Relaxed structures from a DFT study of B on Si's site next to Ga on Si's site in SiC (P63mc); 4H polytype

They can include metastable forms, forms that only their symmetry keeps from distorting, and reference structures, such as a clean host or a free molecule. Many lattices were held, and may come from another functional. Learned potentials proposed many of the starting structures, and made any amorphous part.

A supercell with the defect (1 B, 80 C, 1 Ga and 78 Si atoms, charge -1, net moment 1 μB), relaxed in r2SCAN:
160
Lattice="-6.1558 10.6622 0 7.6948 -2.6655 -10.0772 -12.3116 -5.3311 0" pbc="T T T"
Si -3.109 -5.35 -10.054
Si -0.012 -5.332 -10.071
Si -7.694 -2.666 -10.074
Si 1.542 -2.664 -10.075
Si 4.623 -2.663 -10.073
Si -9.235 0.006 -10.072
Si 3.087 0.001 -10.072
Si 1.538 2.668 -10.076
Si -3.082 5.331 -10.076
Si 0.001 5.337 -10.073
Si -4.615 -7.975 -10.043
Si -6.134 -5.341 -10.034
C -3.21 -5.548 -8.19
C -7.706 -2.673 -8.187
C 1.559 -2.666 -8.187
C 4.622 -2.664 -8.188
C -4.708 -2.631 -8.235
C -1.457 -2.635 -8.228
C -9.239 0.013 -8.186
C -6.162 0.007 -8.192
C -3.076 -0.005 -8.188
C 0.013 0.009 -8.188
C 3.098 0 -8.186
C -10.77 2.742 -8.161
C -7.69 2.655 -8.193
C -4.617 2.665 -8.188
C -1.539 2.669 -8.188
C 1.536 2.672 -8.187
C -6.18 5.329 -8.183
C -3.085 5.332 -8.186
C 0.003 5.347 -8.185
C -6.062 -5.385 -8.148
Si -6.147 -3.578 -7.563
Si 0.006 -3.544 -7.564
Si -7.697 -0.889 -7.557
Si -4.625 -0.897 -7.562
Si -1.528 -0.897 -7.564
Si 1.554 -0.889 -7.559
Si 4.664 -0.884 -7.558
Si -9.251 1.814 -7.555
Si -6.155 1.778 -7.555
Si -3.078 1.774 -7.558
Si 0.001 1.782 -7.558
Si 3.076 1.777 -7.559
Si -4.631 4.444 -7.557
Si -1.541 4.451 -7.557
Si 1.537 4.452 -7.557
Si -3.068 7.113 -7.557
Si 0.017 7.147 -7.556
B -4.623 -6.181 -7.54
Ga -3.094 -3.554 -7.54
Si -7.737 4.437 -7.546
C -10.773 4.448 -5.777
C -7.695 -6.22 -5.665
C -9.236 -3.553 -5.663
C -6.156 -3.551 -5.664
C -10.774 -0.886 -5.663
C -7.696 -0.888 -5.662
C -4.617 -0.894 -5.665
C -1.538 -0.894 -5.665
C 1.54 -0.888 -5.663
C -12.314 1.781 -5.664
C -9.232 1.78 -5.662
C -6.155 1.776 -5.661
C -3.078 1.776 -5.662
C -0.001 1.778 -5.663
C -7.698 4.441 -5.657
C -4.62 4.442 -5.662
C -1.54 4.444 -5.663
C -6.156 7.109 -5.663
C -3.078 7.108 -5.661
C -3.079 -3.559 -5.556
Si -6.131 -5.342 -5.079
Si -10.772 2.7 -5.077
Si -9.261 5.32 -5.054
Si -9.228 -5.332 -5.045
Si -7.691 -2.668 -5.04
Si -4.615 -2.676 -5.024
Si -1.544 -2.675 -5.023
Si -12.311 0.007 -5.041
Si -9.234 0.005 -5.04
Si -6.153 -0.005 -5.041
Si -3.077 -0.007 -5.042
Si -0.001 -0.004 -5.042
Si -13.848 2.671 -5.043
Si -7.698 2.668 -5.038
Si -4.616 2.665 -5.037
Si -1.539 2.666 -5.039
Si 1.539 2.667 -5.039
Si -6.162 5.332 -5.041
Si -3.081 5.331 -5.04
Si -4.619 7.997 -5.039
C -9.232 -5.332 -3.156
C -10.776 -2.666 -3.152
C -12.314 0.001 -3.153
C -6.154 -0.003 -3.152
C -3.076 -0.002 -3.15
C -0.001 -0.001 -3.153
C -13.851 2.668 -3.155
C -10.772 2.672 -3.168
C -7.693 2.665 -3.15
C -1.539 2.664 -3.151
C -12.306 5.328 -3.168
C -3.082 5.328 -3.151
C -7.699 -2.665 -3.147
C -4.626 -2.662 -3.132
C -9.234 -0.002 -3.149
C -4.614 2.665 -3.147
C -9.24 5.316 -3.147
C -6.158 5.331 -3.15
C -7.686 8.001 -3.131
C -4.618 7.998 -3.147
Si -10.773 -4.446 -2.525
Si -7.689 -4.446 -2.528
Si -12.313 -1.777 -2.516
Si -9.241 -1.781 -2.509
Si -6.16 -1.778 -2.511
Si -3.078 -1.78 -2.514
Si -13.855 0.891 -2.526
Si -10.773 0.894 -2.526
Si -7.69 0.889 -2.523
Si -4.615 0.886 -2.518
Si -1.537 0.888 -2.515
Si -15.388 3.554 -2.522
Si -12.307 3.556 -2.529
Si -9.236 3.55 -2.518
Si -6.154 3.553 -2.518
Si -3.072 3.551 -2.51
Si -10.773 6.214 -2.522
Si -7.701 6.216 -2.521
Si -4.619 6.22 -2.518
Si -6.154 8.89 -2.506
C -10.772 -4.454 -0.64
C -12.315 -1.776 -0.628
C -9.25 -1.785 -0.608
C -6.163 -1.777 -0.616
C -13.861 0.895 -0.643
C -10.773 0.889 -0.63
C -7.685 0.891 -0.638
C -4.612 0.888 -0.624
C -1.535 0.889 -0.624
C -3.065 3.55 -0.611
C -15.389 3.555 -0.627
C -12.309 3.553 -0.628
C -9.231 3.55 -0.621
C -6.15 3.556 -0.622
C -13.848 6.218 -0.629
C -10.774 6.218 -0.623
C -7.696 6.221 -0.622
C -4.619 6.223 -0.623
C -9.235 8.886 -0.619
C -6.154 8.896 -0.609
Si -12.325 0.005 -0.006
Si -9.226 0.003 0
Si -13.851 2.665 -0.005
Si -10.772 2.66 0
Si -7.69 2.663 0
Si -15.391 5.333 -0.004
Si -12.312 5.329 -0.002
Si -9.234 5.33 0

A supercell with the defect (1 B, 48 C, 1 Ga and 46 Si atoms, charge -1, net moment 1 μB), relaxed in r2SCAN:
96
Lattice="9.2337 5.3311 0 -9.2337 5.3311 0 0 5.3311 10.0772" pbc="T T T"
Si -1.532 2.668 0.001
Si 1.542 2.67 0.001
Si 4.617 2.685 0.028
Si -3.08 5.33 0.002
Si 0.008 5.328 0.001
Si 3.101 5.323 0.041
Si 6.126 5.312 0.025
Si 9.224 5.33 0.005
Si 1.542 7.996 0.002
C 4.528 8.037 1.847
C -1.46 2.694 1.851
C 1.554 2.667 1.89
C 6.031 5.119 1.891
C -3.08 5.334 1.892
C 0.026 5.331 1.892
C 3.178 5.277 1.934
C -6.16 5.354 1.89
C -1.533 7.975 1.888
C 1.534 7.988 1.892
C -4.608 8.063 1.913
C -0.024 10.658 1.895
Si 0.008 1.787 2.514
Si -4.63 4.443 2.515
Si -1.527 4.44 2.517
Si 1.588 4.444 2.521
B 4.608 4.497 2.544
Si -3.091 7.135 2.521
Si 0.004 7.105 2.521
Si 3.09 7.088 2.515
Ga 6.132 7.101 2.533
Si -6.139 7.15 2.524
Si -1.583 9.757 2.528
Si 1.531 9.776 2.522
C -4.617 9.778 4.3
C -1.538 4.436 4.414
C 1.54 4.439 4.417
C -6.156 7.11 4.414
C -3.075 7.106 4.414
C 0.001 7.105 4.417
C 3.08 7.11 4.411
C -1.54 9.768 4.421
C 1.539 9.773 4.414
C 4.616 9.769 4.412
C 0.001 12.437 4.412
C 6.153 7.101 4.518
Si -3.079 5.33 5.032
Si 0.002 5.325 5.037
Si 3.102 5.321 5.002
Si -7.696 7.995 5.037
Si -4.615 8.028 5.001
Si -1.541 7.994 5.041
Si 1.546 7.993 5.035
Si 4.619 7.988 5.05
Si 7.69 7.986 5.048
Si -3.101 10.651 5.024
Si -0.003 10.662 5.034
Si 3.081 10.663 5.035
C -0.003 5.33 6.93
C -4.618 8.004 6.908
C -1.54 7.991 6.932
C 1.54 7.997 6.923
C 4.606 8.001 6.939
C -3.086 10.648 6.93
C -6.151 10.663 6.909
C 0.001 10.663 6.925
C 3.077 10.663 6.924
C 6.153 10.66 6.923
C -1.532 13.329 6.938
C 1.537 13.325 6.927
Si 1.541 6.219 7.55
Si -6.158 8.892 7.545
Si -1.547 6.215 7.567
Si -3.083 8.883 7.562
Si 0.002 8.885 7.552
Si 3.076 8.889 7.566
Si 6.153 8.882 7.554
Si -1.545 11.546 7.553
Si 1.542 11.55 7.564
Si -4.619 11.553 7.559
Si 4.614 11.557 7.551
Si 0.001 14.216 7.564
C -6.165 8.896 9.434
C 0.007 8.888 9.438
C 6.155 8.875 9.44
C 4.613 11.556 9.446
C -1.555 6.211 9.469
C 1.533 6.222 9.45
C -3.081 8.884 9.455
C 3.078 8.89 9.457
C -1.537 11.546 9.452
C 1.551 11.548 9.466
C -4.619 11.56 9.462
C -0.001 14.216 9.457
Si -4.631 8.004 10.074
Si -6.159 10.668 10.075
Si -1.541 13.324 10.076

A supercell with the defect (1 B, 48 C, 1 Ga and 46 Si atoms, charge -1, net moment 1 μB), relaxed in HSE06:
96
Lattice="9.2337 5.3311 0 -9.2337 5.3311 0 0 5.3311 10.0772" pbc="T T T"
Si 1.542 2.67 0
Si 4.618 2.686 0.027
Si -3.08 5.331 0.002
Si 0.008 5.329 0.001
Si 3.1 5.323 0.043
Si 6.124 5.313 0.017
Si 9.225 5.33 0.005
Si 1.542 7.996 0.002
C 4.526 8.035 1.846
C -1.46 2.692 1.851
C 1.554 2.667 1.89
C 6.022 5.095 1.888
C -3.08 5.335 1.893
C 0.026 5.331 1.892
C 3.179 5.276 1.936
C -6.159 5.357 1.89
C -1.533 7.975 1.888
C 1.535 7.989 1.893
C -4.605 8.074 1.915
C -0.024 10.658 1.896
Si 0.01 1.786 2.515
Si -4.63 4.444 2.514
Si -1.524 4.441 2.516
Si 1.588 4.443 2.521
B 4.601 4.491 2.546
Si -3.091 7.135 2.521
Si 0.006 7.104 2.521
Si 3.088 7.085 2.515
Ga 6.133 7.122 2.541
Si -6.137 7.152 2.524
Si -1.577 9.753 2.532
Si 1.533 9.775 2.521
C -4.618 9.777 4.297
C -1.538 4.436 4.414
C 1.54 4.439 4.417
C -6.155 7.109 4.415
C -3.076 7.106 4.414
C 0.001 7.104 4.417
C 3.08 7.109 4.412
C -1.54 9.767 4.423
C 1.539 9.773 4.414
C 4.616 9.768 4.412
C 0.001 12.437 4.413
C 6.154 7.099 4.52
Si -3.079 5.33 5.031
Si 0.002 5.325 5.037
Si 3.102 5.321 5.001
Si -7.695 7.996 5.037
Si -4.615 8.028 4.999
Si -1.541 7.993 5.042
Si 1.546 7.993 5.034
Si 7.691 7.986 5.049
Si -3.103 10.648 5.024
Si -0.003 10.663 5.034
Si 3.08 10.664 5.033
Si 4.618 7.988 5.05
C -0.003 5.33 6.93
C -4.619 8.004 6.908
C -1.54 7.991 6.933
C 1.54 7.997 6.924
C 4.606 8.001 6.939
C -3.087 10.647 6.93
C -6.151 10.664 6.909
C 0.001 10.663 6.926
C 3.076 10.663 6.923
C 6.153 10.66 6.923
C -1.531 13.329 6.939
C 1.537 13.325 6.927
Si 1.541 6.219 7.55
Si -6.158 8.892 7.544
Si 4.613 11.557 7.549
Si -1.547 6.215 7.567
Si -3.084 8.883 7.561
Si 0.002 8.886 7.552
Si 3.076 8.89 7.566
Si 6.153 8.882 7.553
Si -1.545 11.546 7.553
Si -4.619 11.553 7.56
Si 1.542 11.55 7.565
Si 0.001 14.216 7.564
C -6.166 8.897 9.433
C 0.007 8.888 9.438
C 6.155 8.875 9.44
C 4.611 11.556 9.445
C -1.556 6.212 9.47
C 1.532 6.223 9.45
C -3.081 8.884 9.455
C 3.078 8.89 9.457
C -1.537 11.547 9.452
C 1.551 11.548 9.467
C -4.619 11.562 9.463
C 0 14.216 9.458
Si -4.632 8.005 10.071
Si -1.531 8 10.076
Si -6.158 10.669 10.075
Si -1.54 13.324 10.075

A supercell with the defect (1 B, 48 C, 1 Ga and 46 Si atoms, charge -1, net moment 1 μB), relaxed in PBEsol:
96
Lattice="9.2337 5.3311 0 -9.2337 5.3311 0 0 5.3311 10.0772" pbc="T T T"
Si -1.533 2.669 0.001
Si 1.542 2.67 0
Si 4.617 2.689 0.034
Si -3.081 5.332 0.002
Si 0.007 5.329 0.001
Si 3.101 5.324 0.044
Si 6.126 5.312 0.034
Si 9.224 5.331 0.005
Si 1.542 7.997 0.002
C -1.465 2.693 1.854
C 1.553 2.666 1.89
C 6.026 5.13 1.899
C -3.082 5.338 1.893
C 0.027 5.33 1.892
C 3.19 5.268 1.937
C -6.159 5.357 1.891
C -1.534 7.975 1.889
C 1.537 7.986 1.893
C 4.534 8.035 1.85
C -4.61 8.091 1.925
C -0.025 10.656 1.895
Si 0.006 1.787 2.515
Si -4.63 4.443 2.516
Si -1.529 4.441 2.518
Si 1.589 4.445 2.521
B 4.608 4.474 2.536
Si -3.097 7.141 2.522
Si 0.003 7.105 2.522
Si 3.092 7.083 2.515
Ga 6.132 7.087 2.527
Si -6.136 7.153 2.524
Si -1.59 9.761 2.524
Si 1.531 9.777 2.522
C -4.617 9.774 4.284
C -1.538 4.436 4.414
C 1.54 4.438 4.416
C -6.156 7.109 4.415
C -3.076 7.106 4.415
C 0.001 7.104 4.417
C 3.081 7.108 4.41
C -1.54 9.767 4.419
C 1.54 9.772 4.414
C 4.616 9.769 4.412
C 0.001 12.437 4.412
C 6.153 7.101 4.51
Si -3.078 5.329 5.033
Si 0.002 5.325 5.038
Si 3.106 5.318 4.999
Si -7.695 7.994 5.037
Si -4.614 8.029 5.001
Si -1.541 7.994 5.041
Si 1.547 7.992 5.035
Si 4.621 7.987 5.048
Si 7.69 7.985 5.047
Si -3.103 10.648 5.02
Si -0.004 10.661 5.034
Si 3.081 10.663 5.035
C -0.003 5.33 6.93
C -4.618 8.004 6.907
C -1.54 7.991 6.932
C 1.541 7.997 6.923
C 4.606 8.001 6.937
C -3.088 10.647 6.927
C -6.15 10.663 6.907
C 0.001 10.663 6.925
C 3.077 10.662 6.924
C 6.153 10.659 6.923
C -1.532 13.329 6.937
C 1.537 13.325 6.927
Si 1.542 6.218 7.549
Si -6.157 8.892 7.544
Si -1.547 6.214 7.569
Si -3.083 8.883 7.561
Si 0.001 8.885 7.552
Si 3.076 8.89 7.566
Si 6.152 8.882 7.554
Si -1.546 11.546 7.552
Si 1.543 11.549 7.565
Si -4.618 11.554 7.56
Si 4.614 11.557 7.552
Si 0.001 14.216 7.564
C 1.533 6.222 9.449
C -6.165 8.897 9.434
C 0.006 8.888 9.438
C 6.154 8.876 9.44
C 4.614 11.556 9.446
C -1.557 6.211 9.47
C -3.081 8.885 9.455
C 3.077 8.89 9.457
C -1.538 11.546 9.451
C 1.552 11.547 9.467
C -4.619 11.564 9.464
C 0 14.216 9.458
Si -4.631 8.004 10.075
Si -6.158 10.669 10.076
Si -1.542 13.326 10.076

A supercell with the defect (1 B, 48 C, 1 Ga and 46 Si atoms, charge -1, net moment 1 μB), relaxed in RPBE:
96
Lattice="9.2337 5.3311 0 -9.2337 5.3311 0 0 5.3311 10.0772" pbc="T T T"
Si -1.531 2.67 -0.001
Si 1.542 2.67 0
Si 4.617 2.688 0.033
Si -3.081 5.331 0.002
Si 0.008 5.329 0.001
Si 3.101 5.324 0.044
Si 6.127 5.312 0.03
Si 9.224 5.331 0.005
Si 1.542 7.997 0.002
C 4.528 8.039 1.847
C -1.458 2.697 1.851
C 1.554 2.666 1.89
C 6.026 5.118 1.895
C -3.081 5.337 1.893
C 0.028 5.331 1.892
C 3.187 5.27 1.937
C -6.16 5.357 1.891
C -1.533 7.974 1.889
C 1.536 7.987 1.893
C -4.61 8.086 1.923
C -0.025 10.657 1.896
Si 0.008 1.788 2.515
Si -4.631 4.444 2.516
Si -1.527 4.442 2.518
Si 1.589 4.445 2.521
B 4.608 4.475 2.538
Si -3.096 7.139 2.522
Si 0.003 7.105 2.522
Si 3.09 7.084 2.515
Ga 6.133 7.09 2.528
Si -6.136 7.152 2.524
Si -1.587 9.759 2.526
Si 1.531 9.777 2.522
C -4.617 9.774 4.287
C -1.538 4.436 4.414
C 1.54 4.439 4.416
C -6.156 7.109 4.415
C -3.076 7.106 4.415
C 0.001 7.104 4.417
C 3.08 7.108 4.41
C -1.54 9.767 4.42
C 1.539 9.772 4.414
C 4.616 9.769 4.412
C 0.001 12.437 4.412
C 6.153 7.1 4.518
Si -3.078 5.329 5.033
Si 0.002 5.325 5.037
Si 3.106 5.318 4.999
Si -7.695 7.995 5.037
Si -4.614 8.029 5.001
Si -1.541 7.993 5.041
Si 1.546 7.992 5.034
Si 4.619 7.987 5.05
Si 7.691 7.986 5.048
Si -3.103 10.647 5.023
Si -0.004 10.662 5.033
Si 3.081 10.663 5.035
C -0.003 5.33 6.93
C -4.618 8.004 6.908
C -1.54 7.991 6.932
C 1.541 7.997 6.923
C 4.605 8.001 6.939
C -3.087 10.647 6.929
C -6.15 10.663 6.907
C 0.001 10.663 6.925
C 3.076 10.663 6.924
C 6.153 10.659 6.923
C -1.531 13.329 6.938
C 1.537 13.325 6.927
Si 1.542 6.218 7.549
Si -6.157 8.892 7.544
Si -1.547 6.214 7.568
Si -3.083 8.883 7.562
Si 0.002 8.885 7.551
Si 3.076 8.89 7.567
Si 6.152 8.882 7.554
Si -1.546 11.546 7.552
Si 1.542 11.55 7.565
Si -4.619 11.554 7.56
Si 4.614 11.557 7.552
Si 0.001 14.216 7.564
C 1.533 6.223 9.449
C -6.166 8.898 9.433
C 0.007 8.889 9.437
C 6.154 8.875 9.439
C 4.613 11.556 9.446
C -1.556 6.212 9.47
C -3.081 8.885 9.455
C 3.078 8.891 9.457
C -1.538 11.546 9.452
C 1.552 11.548 9.467
C -4.619 11.563 9.464
C 0 14.216 9.458
Si -4.632 8.005 10.073
Si -6.159 10.669 10.076
Si -1.542 13.325 10.076
